Simulation summary

At the r2SCAN level, an O vacancy with added H near the interface of orthorhombic Hf0.5Zr0.5O2(100) on amorphous SiO2 (5.7 Å into the amorphous SiO2 from interface 1) (remark: one site in one model; the passivant doesn't stay bonded at the defect; includes a wider rearrangement of the stack; the same calculation in HSE06 missed its lab check) shows a trap energy above the o-Hf$_{0.5}$Zr$_{0.5}$O$_{2}$ valence band maximum, +3/+1 transition of 1.45 eV.

At the one-shot HSE06 on r²SCAN+rVV10 orbitals and geometries level, an isolated slab with 8 metal-atom layers built from bulk ferroelectric Pca21 ZrO$_{2}$ in the (110) orientation (polar axis [001], replacements of 3 O by 2 N, 1 per side per 37 Å² cell) (remark: not checked against measurements) shows an ionization potential change ΔI compared with the bare slab (bulk valence band top to vacuum level, both faces averaged) of -0.54 eV.

According to r²SCAN+rVV10 on rescaled rev-vdW-DF2 geometries, subsurface interstitial B under the Mo/Si-terminated tetragonal MoSi2(110) surface (1.9 B atoms/nm², most stable site 2.15 to 4.3 Å deep) (remark: the same calculation in rev-vdW-DF2 missed its lab check on pure metals) has an incorporation energy of B with μ_B = E(BH$_{3}$) − 3/2 E(H$_{2}$) (gas-phase molecules, negative when exothermic) of 0.57 eV and a ΔE relative to on-surface B of 0.85 eV.

According to r²SCAN ΔSCF on r²SCAN+rVV10 geometries, a surface Al atom (bonded to 5 Al, and to C and Zn of the adsorbate; 0.6 Å above the adsorbate-free surface's top heavy atom) beside the adsorbed product of the step ZnEt* → Zn* + Et* (earlier: ZnEt2 dissociates at its bond to Et) on bare (111)-oriented aluminum surface (adsorbed at a surface density of 0.91 × 10¹⁴ per cm²) (remark: its lab check passed, but had no case like this; the product may have lower forms) has a binding energy of the Al 2p3/2 photoemission line (zero at the Fermi level, calibrated using one measured line) of 72.48 eV, an Al 2p3/2 relative binding energy (substrate line set to zero) of -0.17 eV, a ΔBE_initial(Al 2p3/2) vs. substrate peak of -0.27 eV and an Al 2p3/2 final-state shift vs. the substrate line of 0.10 eV.

According to HSE06 on r²SCAN geometries, an In atom (bonded to 5 O; 2.83 Å from the defect) at an O vacancy holding one H (charge +1; as H on metal; the missing O was bonded to 3 In; nearest metals In at 2.2 Å, In at 2.5 Å, In at 2.6 Å, In at 2.8 Å and Ga at 3.0 Å) in a-In-Ga-O (cation ratio In:Ga = 3:1) (remark: such values missed their lab check, which had only other elements; a learned potential made the glass) has a ¹¹⁵In quadrupolar coupling constant C_Q of 213 MHz.

At the r2SCAN level, Al on Si's site next to N on C's site in 4H-SiC (P63mc) (4H polytype, charge 0, on the Si site with 4 C at 1.88 to 1.89 Å and the C site with 4 Si at 1.88 to 1.90 Å, atom: N with 3 Si at 1.86 to 1.87 Å and 1 Al at 2.00 Å, part of the defect) shows a ground-state partial charge on nitrogen from Bader analysis of -2.33 e.

According to rev-vdW-DF2, OH(ads) on Rh(211) with an initial acetylacetonate coverage of 1.7 per nm² (1.78 nm² cell, acac: acetylacetonate) (remark: this method missed its lab check on clean surfaces) has a formation energy referenced to gas-phase H$_{2}$O and H$_{2}$ of -0.56 eV.

At the r2SCAN level, a Si vacancy near the SiO$_{2}$ interface on both polar faces of 4H-SiC (model 3) (SiO$_{2}$/4H-SiC(0001) (Si face) interface 1, site in the 4H-SiC 5.8 Å from the interface, 4 C neighbours) (remark: one site in one model; the defect moves or rebonds away from this site; includes a wider rearrangement of the stack; the same calculation in HSE06 missed its lab check) shows an effective correlation energy U_eff at charge state +1 of 0.71 eV and an effective correlation energy U_eff at charge state 0 of -0.24 eV.

According to binary-encounter-Bethe (BEB) theory on Hartree-Fock orbitals with an ωB97M-V threshold, gaseous La(OH)(OEt)2 (name: diethoxo(hydroxo)lanthanum) (remark: not checked against measurements) has an electron-impact ionisation rate coefficient for Maxwellian electrons at kT = 2 eV of 6.1e-16 m³/s, an electron-impact ionisation rate coefficient for Maxwellian electrons at kT = 3 eV of 4.5e-15 m³/s, an electron-impact ionisation rate coefficient for Maxwellian electrons at kT = 5 eV of 2.8e-14 m³/s and an electron-impact ionisation rate coefficient for Maxwellian electrons at kT = 10 eV of 1.4e-13 m³/s.

According to r2SCAN, tungsten monocarbide (P$\bar{6}$m2, No. 187) (WC-type phase, compressed in the [2$\bar{1}$$\bar{1}$0] direction under uniaxial stress conditions) has a compressive true stress σ$_{true}$ at 12% compressive strain of 120.4 GPa, a compressive true stress σ$_{true}$ at 14% compressive strain of 149.9 GPa, a compressive true stress σ$_{true}$ at 16% compressive strain of 181.5 GPa, a compressive true stress σ$_{true}$ at 18% compressive strain of 207.6 GPa and a compressive true stress σ$_{true}$ at 20% compressive strain of 219.2 GPa.

At the ωB97M-V//r²SCAN+rVV10 level, the ligand transfer F* + Zn(CH3)2 → CH3* + ZnF(CH3), which hands CH3 to a top Al atom (originally bonded to 2 O and 2 F) on α-Al$_{2}$O$_{3}$(0001) slab with a fluorinated surface holding 10.2 F per nm² (1.37 nm² surface cell) (remark: r2SCAN+rVV10 missed its lab check on barriers; a more strongly bound state lies off this path; the starting site has a lower form) shows an overall barrier including desorption (largest rise from any state to a later one) of 1.17 eV.

At the level of a mean-field microkinetic model on r²SCAN+rVV10//rev-vdW-DF2 (worse than guessing on published processes), thermal ALD of CuAl2 on Al-terminated θ-CuAl2(001) from Cu(P(CH3)3)Cp, then AlCl3, then H2 (doses: 10 Pa for 2 s then 100 Pa for 10 s then 100 Pa for 10 s, with 5 s purges) (remark: this model missed its lab check; the precursor already loosens a ligand as it lands; the model has no sink for the precursor's carbon, so any that stays limits growth; some by-products' volatility is assumed; saturation is unsure, as dense layers rebuild the surface; no growth of CuAl2, with solid C favoured; that may be false, as this functional puts deposition too far uphill; a gap in growth may be false, as a full layer can jam in the model) shows a net Al deposition per ALD cycle at 200 °C of -0.0056 atoms/nm², a net Cu deposition per ALD cycle at 200 °C of 0.015 atoms/nm², a net Al deposition per ALD cycle at 300 °C of 0.00 atoms/nm² and a net Cu deposition per ALD cycle at 300 °C of 0.0065 atoms/nm².

At the rev-vdW-DF2 level, the fragmentation Ta(HF)(NH)(a) → Ta(NH)(a) + HF(a) on (10$\bar{1}$1)-oriented ε-TaN with nitrogen termination (remark: this method missed its lab check; freeing the products takes more than this barrier; a reactant or product has no intact minimum; further bonds break past the saddle) shows an activation energy (E$_{a}$) relative to the adsorbed reactant state of 0.10 eV.

According to PBEsol, the band of the C-C stretch of CH3 bonded to C (mixed with the rock of CH3 bonded to C; the higher in wavenumber of 2 such; one mode per cell) at the reacting site after the step Si-H* + Hf(NEtMe)4 → Si-NEtMe* + HfH(NEtMe)3 on Si(100)-(2×1), with one H on each dimer atom (1.2 nm² cell) (remark: the product may have lower forms) has a harmonic frequency ω of 1052 cm-1.

At the TASK level, a single Ge vacancy in the near-interface region of Al$_{2}$O$_{3}$ on (001)-oriented Ge (interface 1: upper (001) face of Ge next to Al$_{2}$O$_{3}$, distance into Ge: 7.6 Å, site coordination: 4 Ge) (remark: one site in one model; not converged with the cell's size; the same calculation in HSE06 missed its lab check) shows a defect level (0/-1) above E$_{V}$ of germanium of 0.03 eV and a defect level (-1/-2) above E$_{V}$ of germanium of 0.23 eV.

According to optB88-vdW//rev-vdW-DF2, SiH3 adsorbed on Si-terminated TaSi2(10-12) precovered with 3.9 N(CH3)2 per nm² (1.53 nm² cell) (remark: the same calculation in rev-vdW-DF2 missed its lab check on clean surfaces; the surface itself rearranges; the layer rearranges into a higher form than its reference, and a lower one may exist) has a formation energy referenced to gas-phase SiH$_{4}$ and H$_{2}$ of -0.21 eV and a change in adsorption energy relative to the clean surface (positive = weaker binding) of 0.61 eV.

At the r²SCAN+rVV10 level, the etch step (*O)3Si(OSi(CH3)3) + HF(g) + NH3(g) → (*O)3SiF + NH3(g) + Si(CH3)3(OH)(g) (HF replacing OSi(CH3)3, with NH3 as the proton's relay) on TMS-functionalized amorphous SiO$_{2}$ with 2.1 O-TMS groups/nm² and 2.1 OH groups/nm² (four-coordinate Si site, Si-O = 1.59/1.61/1.65/1.65 Å in the initial state, 1.59 Å bond dissociates, 1.45 nm² periodic cell) (remark: one patch of a glass that a learned potential made; one site of one small amorphous model) shows a Si–F distance of the newly created bond at the product geometry of 1.58 Å.

At the r²SCAN+rVV10 level, the band of the antisymmetric W-O stretch of O bonded to Mo and three W (one mode per cell) at the reacting site after the step MoO2Cl* → MoO2* + Cl* (earlier: MoO2Cl2 dissociates at its bond to Cl) on W(110) with no preadsorbed species (cell area 1.1 nm²) (remark: other bonds also changed, which the equation doesn't show; the product may have lower forms) shows an average interatomic distance in the bonds that stretch of 2.162 Å and a k$_{∥}$ (Cartesian, interatomic, along the bond) of 5.3 eV/Å².

According to r²SCAN+rVV10, the reaction Zn(C2H5)2(g) → ZnC2H5* + C2H5* (dissociative adsorption; ZnC2H5 goes to the N atom and C2H5 to the Ga atom) at two bonded surface atoms (bare Ga and bare N) on clean GaN(11$\bar{2}$0) surface (1.14 nm² supercell) (remark: not checked against measurements) has a pre-reaction adsorption energy (negative = energetically favorable) of -1.50 eV and a ΔE from reactants at infinite separation to product of -2.20 eV.

According to LAK on r²SCAN geometries, an O atom (neighbours Zn at 2.05 Å (which has 4 O), Zn at 2.10 Å (4 O), In at 2.13 Å (3 O), In at 2.16 Å (5 O); 3.5 Å from the defect) at an O vacancy holding one H (charge 0; as H on metal; the missing O was bonded to 3 In and 1 Zn; nearest metals In at 1.9 Å, In at 2.4 Å, Zn at 2.5 Å, In at 2.6 Å and Zn at 3.6 Å) in amorphous In-Ga-Zn oxide (In:Ga:Zn = 4:2:3) (remark: a learned potential made the glass; it may ionize in a larger cell; this form is never the stable one in HSE06) has a s-orbital spin population in the atom's PAW sphere of 0.006 electrons and a p contribution to the atom's net spin in its projector augmented-wave (PAW) sphere of 0.061 electrons.

According to ωB97M-V/SMD//B3LYP-D4, acetic-acid cleavage of the Si–N bond in Si(NHSiH$_{3}$)$_{2}$(OH)–NHSiH$_{3}$ (Si3N4 cluster model) in aqueous solution (extra explicit waters: 3, etchant: 1 M, mechanism: associative) (remark: this method missed its lab check; ωB97M-V's Si-N barriers are far below those from measured etch rates) has a Gibbs energy of activation at 25 °C taken as the largest increase from the reactants or any preceding minimum of 54.6 kJ mol⁻¹, a base-10 logarithm of the per-bond Eyring rate in s⁻¹ at 25 °C and an etchant concentration of 1 mol L⁻¹ of 3.2 and a dilute-limit log k at 25 °C (k = second-order Eyring rate constant per bond in M⁻¹ s⁻¹) of 3.2.

At the HISS level, oxygen interstitial close to the amorphous HfO$_{2}$/amorphous InGaZn$_{4}$O$_{7}$ interface (on the a-HfO$_{2}$ side, 0.1 Å from interface 2, bonds: 1 O at charge +2, 2 Hf and 1 In at charge -2) (remark: one site in one model; a metastable level in HSE06; the defect moves or rebonds away from this site; its depth differs with its charge; the same calculation in HSE06 missed its lab check) shows a thermodynamic charge-state transition energy (0/-1) measured from the valence band top of amorphous InGaZn$_{4}$O$_{7}$ of 3.24 eV.

According to r²SCAN+rVV10, a vacuum-separated Hf$_{0.5}$Zr$_{0.5}$O$_{2}$ (112) slab containing 8 cation planes and constructed from the tetragonal structure (space group P42/nmc) (Miller indices referred to a 3.6 × 3.6 × 5.2 Å cell, alternating Hf and Zr planes, 1 O each replaced by 2 F per surface per 37 Å² cell) (remark: not checked against measurements; it may have no barrier to the lower form; only metastable) has an average cation Bader charge in cation layer 1 (counted from the surface with the higher vacuum level) of 2.68 e, an average cation Bader charge in cation layer 2 (counted from the surface with the higher vacuum level) of 2.66 e, an average cation Bader charge in cation layer 3 (counted from the surface with the higher vacuum level) of 2.68 e, an average cation Bader charge in cation layer 4 (counted from the surface with the higher vacuum level) of 2.68 e, an average cation Bader charge in cation layer 5 (counted from the surface with the higher vacuum level) of 2.67 e and an average cation Bader charge in cation layer 6 (counted from the surface with the higher vacuum level) of 2.69 e.

According to BEEF-vdW + harmonic transition-state theory on rescaled rev-vdW-DF2 geometries and vibrations, inward diffusion of O at the Si-terminated ZrSi2(021) surface (axes c < a < b, the most weakly bound atom of an adsorbed layer of 9.8 O atoms/nm² (6 per cell), with the others left on the surface, from its most stable site on the surface to that up to 2.58 Å deep) (remark: not checked against measurements; magnetic, but relaxed without spin) has a log₁₀(k/s⁻¹) at 200 °C of 4.2, a log₁₀(k/s⁻¹) at 300 °C of 5.8 and a log₁₀(k/s⁻¹) at 400 °C of 6.9.